At the HSE06 level, the point defect C_O in monoclinic zirconium oxide in P21/c (charge -1, spin 1/2, on the O site with 4 Zr at a mean 2.21 Å, about C1 symmetry, nucleus: Zr with 6 O at 2.07 to 2.32 Å and 1 C at 2.19 Å, 2.19 Å from the atom with the most spin) (remark: this charge is never the stable one; the isotropic part is numerically unsure by about 3 MHz; the isotropic part lacks core polarization) shows an isotropic ⁹¹Zr hyperfine coupling a of -36.5 MHz.

According to rev-vdW-DF2, the elementary step Rh(CH3)(PF3)2* → Rh(PF3)2* + CH3* on RhAl(110) with mixed Al/Rh termination (remark: this method puts whole depositions too far uphill) has a reaction energy (each species adsorbed separately) of -0.59 eV.

According to r2SCAN+rVV10//rev-vdW-DF2, TiBr4 adsorbed on Si-terminated C54-TiSi2(111) precovered with 8.8 Si per nm² (1.36 nm² cell) (remark: the same calculation in rev-vdW-DF2 missed its lab check on clean surfaces) has an adsorption energy (negative if bound) of -0.68 eV.

At the r2SCAN+rVV10 level, a free-standing (101) slab of tetragonal (P42/nmc) HfO2 with 6 cation layers (indexed on a 3.6 × 3.6 × 5.2 Å cell, bare, doped with 1 Y for Hf and 1 interstitial H per 45 Å² cell, dopants in the second cation layer) (remark: not checked against measurements; the doped film is only metastable; the k-mesh can miss a band edge) shows an ionisation energy (face near the dopants) of 6.99 eV, an ionisation energy (far face) of 6.46 eV, an electron affinity (face near the dopants) of 2.91 eV, an electron affinity (far face) of 2.38 eV and a calculated band gap (counting any surface states) of 4.1 eV.